{"compound": "HfNiGa2", "space_group": "#63", "method": "DFT-r2SCAN", "Drude plasma energy ħΩ_p [eV]": 3.76, "root mean square (RMS) electron velocity on the Fermi surface [×10⁵ m/s]": 4.17, "λ × ρ_0 [×10⁻¹⁶ Ω m²]": 16.9, "ω_p,min [eV]": 3.25, "ω_p,max [eV]": 4.25, "product of resistivity and electron mean free path along the most favourable axis [×10⁻¹⁶ Ω m²]": 13.0}
{"compound": "UIrGa5", "space_group": "#123", "method": "DFT-r2SCAN", "closest Ir–Ga contact distance [Å]": 2.54, "first-neighbor distance r(Ga–Ga) [Å]": 2.69, "closest U–Ga contact distance [Å]": 2.97}